{"compound": "NbMo₃Se₃Te₅", "space_group": "P3m1", "method": "DFT (LDA)", "density of electronic states g(E) within roughly 0.4 eV on either side of the Fermi level [states/eV per atom]": 0.304}
{"compound": "MoWRh2Co4", "space_group": "Amm2", "method": "DFT-PBEsol", "density of electronic states g(E) within roughly 0.2 eV on either side of the Fermi level [states/eV per atom]": 0.744, "spin polarization P close to the Fermi level [%]": -4.35, "largest local magnetic moment (spin contribution) [μB]": 0.479}
{"compound": "CaO", "space_group": "Pm3̄m", "system": "at 2 GPa", "observed": "CaO (NaCl type, Fm-3m) at ambient pressure: smallest direct gap 6.88 eV (single crystal, 2 K, direct gap at X point)", "method": "r2SCAN50", "calculated minimum direct band gap [eV]": 8.399}
{"compound": "Al₄GaN₄As", "space_group": "I4̄m2", "system": "[001] axis strained by +3%, remaining dimensions unchanged", "method": "hybrid DFT (HSE06)", "density of electronic states g(E) within roughly 0.2 eV on either side of the Fermi level [states/eV per atom]": 0.084}
{"compound": "TiMnTe₄", "space_group": "C2/m", "system": "at 8 GPa", "method": "rev-vdW-DF2", "density of electronic states g(E) within roughly 0.2 eV on either side of the Fermi level [states/eV per atom]": 0.582, "spin polarization P close to the Fermi level [%]": -26.00, "largest local magnetic moment (spin contribution) [μB]": 2.397}
{"compound": "Sn", "space_group": "Cmcm", "system": "+3% (001) biaxial strain", "method": "DFT (r2SCAN)", "maximum first-shell bond length around tin [Å]": 2.911, "lattice strain Δd/d0 of the (001) planes [%]": -1.760}
{"compound": "Zr₃ZnN₂", "space_group": "P6₃/mmc", "method": "PET-MAD-S 1.6 (machine-learned potential)", "bulk modulus B [GPa]": 153}
{"compound": "PbMgZnSe3", "space_group": "P3m1", "method": "hybrid DFT (HSE06)", "average volume per atom [Å^3/atom]": 28.9}
{"compound": "Mn₂Fe₃Pt₃", "space_group": "R3m", "system": "at 3 GPa", "method": "DFT-PBEsol", "(V − V0)/V0 [%]": -1.496}
{"compound": "C₂H₄N₂Te₂", "space_group": "P2₁/c", "method": "HSE06+D3", "mean radius of the first coordination shell around the tellurium site [Å]": 2.012}
{"compound": "HfSeTe", "space_group": "P3m1", "method": "DFT-PBEsol", "density of electronic states g(E) within roughly 0.2 eV on either side of the Fermi level [states/eV per atom]": 0.187, "average vF [10⁵ m/s]": 3.480}
{"compound": "NpNi₂Ge₂", "space_group": "I4/mmm", "method": "DFT (LDA)", "magnetic moment per atom [μB/atom]": 0.00}